First-principles data

cristobalite-like GeSe₂ (space group I4̄2d, No. 122), gold substituting for germanium (Au_Ge) / HSE06 (remark: a charge may not be stable; a further charge may be stable) / lowest stable charge -3 e
HfO₂ (space group Pca2₁, No. 29), aluminum interstitial defect (Alᵢ) / HSE06 (remark: a lower state may be missing; a further charge may be stable; this method missed its lab check) / lowest stable charge -3 e